CdGeN2 (I-42d), +1.6% biaxial strain in the (001) plane, other dimensions held | DD-r2SCANH | theoretical E_gap 1.88 eV
ZnCd3Mg2O6 (#5) | HSE06 hybrid DFT | theoretical E_gap 2.46 eV
CuAg7P4 (P-43m) | HSE06 hybrid DFT | theoretical E_gap 0.00 eV
AgCa2GaSe4 (I-42m) | r2SCAN meta-GGA | theoretical E_gap 1.75 eV